Crystal & Space group & System & Theory & Remark & Electron band mass [m_e] \\
\hline
GaSc2N3 & C2/m & [100] axis strained by -3%, remaining dimensions unchanged & PBE & doubtful & 0.36 \\